Simulation summary

the elementary step *CO → *C + *O on Rh(111) in the presence of 9.9 preadsorbed CO per nm² (1.01 nm² cell) was studied in rev-vdW-DF2, where its C-O distance in the transition state (breaking bond) equals 1.86 Å, its magnitude of the transition state's imaginary frequency (rigid slab) equals 386 cm-1, its net Bader charge on the adsorbate in the transition state equals -0.81 e and its zero-point correction to the forward barrier equals -0.10 eV.

CHC(O)CH$_{2}$O* → CH$_{2}$C(CH)O* + O* on Cu(111) was studied in rev-vdW-DF2, where its C-O distance in the transition state (breaking bond) equals 2.21 Å, its magnitude of the transition state's imaginary frequency (rigid slab) equals 289 cm-1, its net Bader charge on the adsorbate in the transition state equals -1.64 e and its zero-point correction to the forward barrier equals -0.08 eV.